Computed values

At the GGA-PBEsol level, intermetallic ZrGa3 (No. 221) shows a phonon-limited resistivity at 300 K along the best direction of 12.45 μΩ cm, a ratio of the highest to the lowest resistivity by direction of 1.00, a phonon-limited resistivity at 77 K by Ziman's formula of 2.18 μΩ cm, a rise of the phonon-limited resistivity with temperature at 300 K of 0.35 % per K, a Drude lifetime of the electrons at 300 K of 6.8 fs and a plasma energy in PBEsol of 7.61 eV.

According to GGA-PBEsol, intermetallic YMgIn (No. 189) has a phonon-limited resistivity at 300 K along the best direction of 23.96 μΩ cm, a ratio of the highest to the lowest resistivity by direction of 2.56, a phonon-limited resistivity at 77 K by Ziman's formula of 7.28 μΩ cm, a rise of the phonon-limited resistivity with temperature at 300 K of 0.35 % per K, a Drude lifetime of the electrons at 300 K of 43.5 fs and a plasma energy in PBEsol of 1.67 eV.

At the r²SCAN level, rhombohedral Ni3Se2 (R32) shows a phonon-limited resistivity at 300 K along the best direction of 16.15 μΩ cm.

At the GGA-PBEsol level, intermetallic LiNi3Sn2 (No. 191) shows a phonon-limited resistivity at 300 K along the best direction of 5.45 μΩ cm, a ratio of the highest to the lowest resistivity by direction of 5.24, a phonon-limited resistivity at 77 K by Ziman's formula of 1.94 μΩ cm, a rise of the phonon-limited resistivity with temperature at 300 K of 0.36 % per K, a Drude lifetime of the electrons at 300 K of 22.6 fs and a plasma energy in PBEsol of 4.28 eV.

At the GGA-PBEsol level, Heusler Cu2HfAl (No. 225) shows a phonon-limited resistivity at 300 K along the best direction of 13.37 μΩ cm, a ratio of the highest to the lowest resistivity by direction of 1.00, a phonon-limited resistivity at 77 K by Ziman's formula of 2.53 μΩ cm, a rise of the phonon-limited resistivity with temperature at 300 K of 0.35 % per K, a Drude lifetime of the electrons at 300 K of 11.3 fs and a plasma energy in PBEsol of 5.70 eV.

At the r²SCAN level, SrCu2Si (strontium copper silicide) (No. 166) shows a phonon-limited resistivity at 300 K along the best direction of 10.64 μΩ cm, a ratio of the highest to the lowest resistivity by direction of 3.60, a phonon-limited resistivity at 77 K by Ziman's formula in r2SCAN of 2.44 μΩ cm, a rise of the phonon-limited resistivity with temperature at 300 K in r2SCAN of 0.359 % per K, a Drude lifetime of the electrons at 300 K in r2SCAN of 13.3 fs and a plasma energy in r2SCAN of 5.13 eV.

At the GGA-PBEsol level, MgAl2 (I4/mmm) shows a phonon-limited resistivity at 300 K along the best direction of 4.18 μΩ cm, a ratio of the highest to the lowest resistivity by direction of 1.35, a phonon-limited resistivity at 77 K by Ziman's formula of 0.57 μΩ cm, a rise of the phonon-limited resistivity with temperature at 300 K of 0.38 % per K, a Drude lifetime of the electrons at 300 K of 10.7 fs and a plasma energy in PBEsol of 10.00 eV.

At the GGA-PBEsol level, intermetallic Ti2RuOs (No. 225) shows a phonon-limited resistivity at 300 K along the best direction of 4.65 μΩ cm, a ratio of the highest to the lowest resistivity by direction of 1.00, a phonon-limited resistivity at 77 K by Ziman's formula of 0.43 μΩ cm, a rise of the phonon-limited resistivity with temperature at 300 K of 0.40 % per K, a Drude lifetime of the electrons at 300 K of 50.0 fs and a plasma energy in PBEsol of 4.59 eV.